r2SCANh predicts that In24Al7SbN32 (P1) has a V/N of 14.2 Å^3/atom. HSE06 predicts that ZnAlPS (R3m) has a calculated smallest direct band-gap energy Eg,dir of 3.13 eV.